{"compound": "YNi4B", "space_group": "P6/mmm", "method": "DFT-r2SCAN", "shear elastic modulus [GPa]": 84, "Young's modulus E [GPa]": 216}
{"compound": "CdInLa", "space_group": "P6₃/mmc", "method": "DFT-r2SCAN", "shear elastic modulus [GPa]": 35, "Young's modulus E [GPa]": 87}
{"compound": "KLiTe", "space_group": "P4/nmm", "method": "DFT-PBE", "shear elastic modulus [GPa]": 12, "Young's modulus E [GPa]": 30}
{"compound": "GdRhSb", "space_group": "Pnma", "method": "DFT-r2SCAN", "shear elastic modulus [GPa]": 44, "Young's modulus E [GPa]": 117}
{"compound": "AlAuS₂", "space_group": "P6₃/mmc", "method": "DFT-r2SCAN", "shear elastic modulus [GPa]": 34, "Young's modulus E [GPa]": 90}
{"compound": "RbBiAl2O6", "space_group": "C2/m", "method": "r²SCAN+rVV10", "shear elastic modulus [GPa]": 31, "Young's modulus E [GPa]": 81}
{"compound": "PTi₃", "space_group": "Pm3̄n", "method": "DFT-r2SCAN", "shear elastic modulus [GPa]": 60, "Young's modulus E [GPa]": 159}
{"compound": "LaZn₄", "space_group": "Cmcm", "method": "DFT-PBE", "shear elastic modulus [GPa]": 27.8, "Young's modulus E [GPa]": 73}
{"compound": "P₂Re₂Sr", "space_group": "I4/mmm", "system": "nonmagnetic calculation", "method": "DFT-r2SCAN", "shear elastic modulus [GPa]": 24, "Young's modulus E [GPa]": 66}
{"compound": "CrGe₂LiO₆", "space_group": "C2/c", "method": "DFT-r2SCAN", "shear elastic modulus [GPa]": 66, "Young's modulus E [GPa]": 166}
{"compound": "Be₂Ni", "space_group": "Pnma", "method": "DFT-r2SCAN", "shear elastic modulus [GPa]": 104, "Young's modulus E [GPa]": 260}
{"compound": "CsF₅Pd₂", "space_group": "Imma", "method": "r²SCAN+rVV10", "shear elastic modulus [GPa]": 12, "Young's modulus E [GPa]": 34}
{"compound": "GaTe₂Tl", "space_group": "I4/mcm", "method": "r²SCAN+rVV10", "shear elastic modulus [GPa]": 17, "Young's modulus E [GPa]": 43}
{"compound": "Re₂Sc", "space_group": "P6₃/mmc", "method": "DFT-PBE", "shear elastic modulus [GPa]": 74.1, "Young's modulus E [GPa]": 200}
{"compound": "AuBiNa₂O₄", "space_group": "P1̄", "method": "DFT-r2SCAN", "shear elastic modulus [GPa]": 21, "Young's modulus E [GPa]": 53}
{"compound": "CaPbPd", "space_group": "Pnma", "method": "DFT-r2SCAN", "shear elastic modulus [GPa]": 20, "Young's modulus E [GPa]": 53}
{"compound": "NbNi₂", "space_group": "I4/mmm", "method": "DFT-r2SCAN", "shear elastic modulus [GPa]": 72.5, "Young's modulus E [GPa]": 196}
{"compound": "Lu2Hf2BS3", "space_group": "P-3m1", "method": "DFT-PBE", "shear elastic modulus [GPa]": 81.2, "Young's modulus E [GPa]": 199}
{"compound": "Be₂Sc", "space_group": "Fd3̄m", "method": "DFT-r2SCAN", "shear elastic modulus [GPa]": 77, "Young's modulus E [GPa]": 182}
{"compound": "ordered Sr₀.₅Ca₀.₅S", "space_group": "R3̄m", "method": "r²SCAN+rVV10", "shear elastic modulus [GPa]": 39, "Young's modulus E [GPa]": 97}
{"compound": "Cs2SrHgF6", "space_group": "Fm-3m", "method": "DFT-r2SCAN", "shear elastic modulus [GPa]": 18, "Young's modulus E [GPa]": 47}
{"compound": "ThIrPtSi2", "space_group": "P4/nmm", "method": "DFT-r2SCAN", "shear elastic modulus [GPa]": 97, "Young's modulus E [GPa]": 249}
{"compound": "Ir₂S₃Sn₃", "space_group": "R3̄", "method": "r²SCAN+rVV10", "shear elastic modulus [GPa]": 61, "Young's modulus E [GPa]": 155}
{"compound": "MoPRh", "space_group": "Pnma", "method": "DFT-r2SCAN", "shear elastic modulus [GPa]": 111, "Young's modulus E [GPa]": 290}